Ir2RuWO8 (Cmm2, no. 35) was studied in r²SCAN, where its formation energy per atom equals -1.33 eV atom⁻¹.
SnPtHf6 (P-3, no. 147) was studied in PET-MAD-S 1.6 (machine-learned potential), where its formation energy per atom equals -0.38 eV atom⁻¹.
LiTlBr2Cl2 (Cm) was studied in r²SCAN (remark: doubtful: it includes the strain energy of another functional's geometry), where its formation energy per atom equals -1.18 eV atom⁻¹.
Within PET-MAD-S 1.6 (machine-learned potential), SnAuSb (P4222, no. 93) is found to have a formation energy per atom of 0.05 eV atom⁻¹.
PbSn2HgTe4 (Cmmm) was studied in GGA-PBEsol, where its formation energy per atom equals -0.24 eV atom⁻¹.
Within PET-OMat-S (machine-learned potential), Pb3MgS4 (C2/m, no. 12) is found to have a formation energy per atom of -0.73 eV atom⁻¹.
HfAg3 (P4/nmm) was studied in r²SCAN, where its formation energy per atom equals -0.02 eV atom⁻¹.
MoPt4S6Se4 (P3m1) was studied in LDA (remark: doubtful: it includes the strain energy of another functional's geometry), where its formation energy per atom equals -0.52 eV atom⁻¹.
Ga3B2As5 (Imm2, no. 44) was studied in rSCAN (remark: doubtful: it includes the strain energy of another functional's geometry), where its formation energy per atom equals -0.18 eV atom⁻¹.
Within HSE, NiRu2Mo (P4/mmm, no. 123) (remark: doubtful: it includes the strain energy of another functional's geometry) is found to have a formation energy per atom of 0.02 eV atom⁻¹.
SrAu2 (P6/mmm) was studied in WC (remark: doubtful: it includes the strain energy of another functional's geometry), where its formation energy per atom equals -0.70 eV atom⁻¹.
Ni4PtRuSi6 (Pmm2, no. 25) was studied in GGA-PBEsol, where its formation energy per atom equals -0.57 eV atom⁻¹.